Computed values

At the r²SCAN level, Cl_i diffusion in α-quartz GeO2 (P3121) (singly negative) shows an energy barrier for migration along [0 0 1] of 0.15 eV and an upper-bound migration barrier for 3D percolation of 0.59 eV.
According to r²SCAN, the (001) surface of Sc5ZrIn6 (Immm) (ending in Sc2In2 over ScZrIn2) has a vacuum work function of 3.8 eV.